Calculated properties

At the HSE06 level, monoclinic Cd2Hg3S2Se3 [Cm] ((100)-plane biaxial strain: -2.4%) shows a computed band gap of 0.6 eV. At the PBEsol level, tetragonal YSc2GaC [P4/mmm] (lattice parameters set to YSc2AlC values) shows a bulk modulus of 91 GPa. At the HSE06 level, cubic ordered W0.125Mo0.875 [Fm-3m] shows a formation energy of 0.6 eV/atom. According to rVV10, triclinic C14H10Cl4FeO2S7 [P-1] has a largest spin moment on one atom of 3.694 μB. Experiment gives Rb (Im-3m) a bulk modulus of 2.5 GPa (bcc). According to PBEsol, cubic Rb [Im-3m] has a bulk modulus of 3 GPa. According to PBEsol, rhombohedral Ti2NiAl2 [R3m] has a density of 4.610 g/cm³, a mean distance to the nearest neighbour of 2.630 Å, a lattice constant a of 2.836 Å and a mean distance from the Ni site to its 6 nearest neighbours of 2.525 Å. At the AM05 level, triclinic CuS2O7 [P-1] (lattice parameters set to CdS2O7 values) (remark: doubtful: a missing or small moment may come from starting with too little spin, or none) shows a largest spin moment on one atom of 0.001 μB. At the PBEsol level, trigonal In2AlPAs2 [P3m1] (external pressure of 3 GPa) shows an electron effective mass of 0.06 m_e.